stannite SnZnCu<sub>2</sub>S<sub>4</sub>, substitutional manganese impurity at the tin site (Mn<sub>Sn</sub>), 1 in 4 | hybrid DFT (HSE06) | calculated maximum gap around the Fermi energy 0.886 eV | calculated gap between the highest occupied and lowest unoccupied levels 0.000 eV | total magnetization of the cell 3 Bohr magnetons | maximum local spin moment 4.143 Bohr magnetons
CaKSbI<sub>6</sub> (space group P312) | hybrid DFT (HSE06) | calculated minimum direct energy gap 3.249 eV
fluorite-type CoSi<sub>2</sub>, substitutional rhenium impurity at the silicon site (Re<sub>Si</sub>), 1 in 16 | hybrid DFT (HSE06) | electronic density of states near the Fermi level (within about 0.4 eV) 0.230 states/eV per atom
NiScLaS<sub>3</sub>(010) surface (space group P2<sub>1</sub>/m), 5.6 Å film | DFT (PBEsol) | E<sub>vac</sub> − E<sub>CBM</sub> 3.80 eV
Fr<sub>2</sub>AsOF<sub>5</sub> (space group I4mm) | DFT (r2SCAN) | a-axis length 6.380 Å | c-axis lattice parameter 9.631 Å
pyrite-type GeN2 (space group Pa-3), O substituting for N, 1 in 16 | DFT (PBEsol) | substitution energy -0.50 eV
SnGaBaSb<sub>3</sub> (space group P2<sub>1</sub>/m) | PET-OMAD-S (machine-learned potential) (remark: doubtful: it relaxed to a cell whose proportions differ from the given one's by over 8%) | E<sub>form</sub> -0.33 eV per atom
Al<sub>2</sub>Ga<sub>3</sub>PAs<sub>4</sub> (space group Cm) | WC (remark: doubtful: it includes the strain energy of another functional's geometry) | E<sub>form</sub> -0.40 eV per atom
ZrSeTe (space group P2<sub>1</sub>/m) | r²SCAN+D3(BJ) | avg. interlayer spacing 6.587 Å
Ti<sub>2</sub>ZrAl<sub>4</sub>O<sub>12</sub> (space group R-3) | AM05 (remark: doubtful: it includes the strain energy of another functional's geometry) | mixing energy relative to Al<sub>4</sub>Ti<sub>3</sub>O<sub>12</sub> and Al<sub>4</sub>Zr<sub>3</sub>O<sub>12</sub> in the R-3 structure -26.37 meV per atom
IrMoTaTi (space group F-43m) | DFT (r2SCAN) | a-axis length 6.306 Å | ρ<sub>calc</sub> 13.69 g/cc | avg. NN distance r<sub>NN</sub> 2.731 Å | shortest nearest-neighbor distance 2.731 Å
CoSmSb<sub>2</sub> (space group P4/nmm) | DFT (PBEsol) | volume 22.4 Å³ per atom
Co<sub>8</sub>Ta<sub>3</sub>Ti (space group P-4m2), neutral tantalum-site vacancy (V<sub>Ta</sub>) (next to 12 Co and 4 Ta), 24-atom cell | r²SCAN+rVV10 | electronic density of states near the Fermi level (within about 0.4 eV) 1.086 states/eV per atom | spin polarization near E<sub>F</sub> -17.01 % | total magnetization of the cell 19.41 Bohr magnetons | maximum local spin moment 1.510 Bohr magnetons
Pt, (111) film, about 9 Å thick | hybrid DFT (HSE06) | work function Φ 5.83 eV
γ-TeO<sub>2</sub>(100) surface, 10.7 Å film | SG4 | E<sub>vac</sub> − E<sub>CBM</sub> 3.74 eV
triclinic MoTiW₂Te₈ (space group P1) | r²SCAN+rVV10 | a-axis length 3.573 Å | b 6.230 Å | c-axis lattice parameter 14.51 Å
CuCaAs(11-20) surface (space group P-6m2), 6.1 Å film | r²SCAN+rVV10 | electronic density of states near the Fermi level (within about 0.2 eV) 0.118 states/eV per atom
HgP<sub>2</sub> (space group Pna2<sub>1</sub>) | hybrid DFT (HSE06) | calculated minimum direct energy gap 2.068 eV
CuPdCa<sub>2</sub>P<sub>2</sub> (space group P-6m2) | DFT (PBEsol) (remark: doubtful) | electronic density of states near the Fermi level (within about 0.4 eV) 0.270 states/eV per atom
Al4Co4Ni4Cu3Ag (space group Immm) | hybrid DFT (HSE06) (remark: doubtful) | volume 12.4 Å³ per atom
Ga<sub>2</sub>IrSc(110) surface (space group Cmcm), 11.5 Å film | hybrid DFT (HSE06) | electronic density of states near the Fermi level (within about 0.2 eV) 0.391 states/eV per atom
Mo<sub>2</sub>WReNb<sub>8</sub> (space group C2/m) | DFT (PBEsol) | calculated band gap 0.00 eV
W<sub>3</sub>NbS<sub>6</sub>Te<sub>2</sub> (space group P3m1), substitutional nitrogen impurity at the sulfur site (N<sub>S</sub>) (site 2 of 6), 1 in 18 | r²SCAN+D3(BJ) | a-axis length 3.287 Å | c-axis lattice parameter 25.38 Å | mean distance between the dopant and its 3 nearest neighbours 1.998 Å | change in average atomic volume -0.462 %
Pt<sub>4</sub>Ni<sub>3</sub>Fe<sub>2</sub> (space group Fmm2) | MS-B86bl | total magnetic moment per atom 1.12 μB per atom
InIr<sub>4</sub>Sc<sub>5</sub> (space group P4/mmm) | DFT (PBEsol) | bulk modulus B 128 GPa
SnGe<sub>12</sub>Si<sub>3</sub> (space group Pm), substitutional indium impurity at the germanium site (In<sub>Ge</sub>) (site 12 of 12), 1 in 24 | DFT (PBEsol) | a-axis length 7.008 Å | b 3.996 Å | c-axis lattice parameter 13.52 Å | mean distance between the dopant and its 4 nearest neighbours 2.615 Å | change in average atomic volume 1.294 %
Si<sub>6</sub>C<sub>5</sub>Ge (space group Pm), substitutional nitrogen impurity at the carbon site (N<sub>C</sub>) (site 3 of 5), 1 in 10 | r²SCAN+SOC (remark: doubtful: it includes the strain energy of another functional's geometry) | substitution energy 0.15 eV
SnScBa<sub>2</sub>O<sub>6</sub> (space group Fm-3m), neutral barium-site vacancy (V<sub>Ba</sub>), 30-atom cell | DFT (r2SCAN) | average outward breathing displacement of the defect's nearest neighbours 0.062 Å | maximum change in position of a host atom 0.094 Å
In2Ga3P2Sb3 (space group Cm), (010) surface, 6.4 Å film | DFT (PBEsol) | calculated band gap 0.21 eV
Co<sub>4</sub>MnGe<sub>6</sub> (space group I-42m) | DFT-LDA | electronic density of states near the Fermi level (within about 0.4 eV) 0.436 states/eV per atom | spin polarization near E<sub>F</sub> -17.91 % | maximum local spin moment 4.059 Bohr magnetons
Ni<sub>5</sub>Pd<sub>3</sub> (space group R-3m), substitutional manganese impurity at the nickel site (Mn<sub>Ni</sub>) (next to 12 Ni), 20% Mn | DFT (PBEsol) | a-axis length 2.637 Å | c-axis lattice parameter 49.49 Å | mean distance between the dopant and its 12 nearest neighbours 2.540 Å | change in average atomic volume 1.959 %
Ni<sub>2</sub>SrF<sub>6</sub> (space group P-31m), substitutional platinum impurity at the nickel site (Pt<sub>Ni</sub>), 1 in 6 | DFT (r2SCAN) | total magnetization of the cell 8 Bohr magnetons | maximum local spin moment 1.758 Bohr magnetons